Simulation summary

Formula & Symmetry & Method & States at the Fermi level per eV per atom of its element (Ta 5d) & States at the Fermi level per eV per atom of its element (Mn 3d) & States at the Fermi level per eV per atom of its element (B 2p) \\
\hline
orthorhombic tantalum manganese boride (Ta$_2$MnB$_2$) & #71 & r2SCAN meta-GGA & 0.46 & 1.05 & 0.093 \\